compound	space group	theory	result
CrAgF₄	P2₁/c, No. 14	r2SCAN+U	electrons per atom (filled shells, Ag 4d) 9.9; band centre from the valence band top (filled shells, Ag 4d) -1.29 eV; electrons per atom (filled shells, Cr 3d) 3.8; band centre from the valence band top (filled shells, Cr 3d) -3.24 eV; electrons per atom (filled shells, F 2p) 5.6; band centre from the valence band top (filled shells, F 2p) -4.89 eV
Rh₂SrSi₂	Fddd, No. 70	r²SCAN	electrons per atom (filled shells, Rh 4d) 8.5; band centre from the Fermi level (filled shells, Rh 4d) -3.56 eV; electrons per atom (filled shells, Si 3p) 2.8; band centre from the Fermi level (filled shells, Si 3p) -3.74 eV
WLi₂O₄	R3̄, No. 148	r²SCAN	electrons per atom (filled shells, W 5d) 3.2; band centre from the valence band top (filled shells, W 5d) -3.22 eV; electrons per atom (filled shells, O 2p) 4.9; band centre from the valence band top (filled shells, O 2p) -1.65 eV
PtScGe	P6̄2m, No. 189	r²SCAN	electrons per atom (filled shells, Ge 4p) 3.1; band centre from the Fermi level (filled shells, Ge 4p) -3.72 eV
PtTi₂N	Cmcm, No. 63	r²SCAN	electrons per atom (filled shells, Ti 3d) 2.7; band centre from the Fermi level (filled shells, Ti 3d) -2.71 eV; electrons per atom (filled shells, Pt 5d) 8.9; band centre from the Fermi level (filled shells, Pt 5d) -3.74 eV; electrons per atom (filled shells, N 2p) 4.1; band centre from the Fermi level (filled shells, N 2p) -5.46 eV
TiPu₂Tl₃S₆	C2/m, No. 12	r²SCAN	electrons per atom (filled shells, Tl 6s) 1.8; band centre from the valence band top (filled shells, Tl 6s) -5.45 eV; electrons per atom (filled shells, Tl 6p) 0.9; electrons per atom (filled shells, Pu 6d) 2.0; electrons per atom (filled shells, Pu 5f) 5.3; band centre from the valence band top (filled shells, Pu 5f) -0.95 eV
Ni₂LiP₃O₁₀	P2₁/m, No. 11	r2SCAN+U	electrons per atom (filled shells, Ni 3d) 8.2; band centre from the valence band top (filled shells, Ni 3d) -2.30 eV; electrons per atom (filled shells, P 3p) 1.1; band centre from the valence band top (filled shells, P 3p) -5.95 eV; electrons per atom (filled shells, O 2p) 5.1; band centre from the valence band top (filled shells, O 2p) -3.45 eV
SnPd₈Ge₂	C2/m, No. 12	r²SCAN	electrons per atom (filled shells, Pd 4d) 9.3; band centre from the Fermi level (filled shells, Pd 4d) -2.97 eV; electrons per atom (filled shells, Sn 5s) 1.4; band centre from the Fermi level (filled shells, Sn 5s) -8.09 eV; electrons per atom (filled shells, Sn 5p) 2.6; band centre from the Fermi level (filled shells, Sn 5p) -3.71 eV